r²SCAN run on Sc₂AgTlTe₄ (#63) finished: enthalpy of formation = -0.95 eV/atom
r2SCAN+U run on TiCuGdLaO₆ (#7) finished: enthalpy of formation = -3.10 eV/atom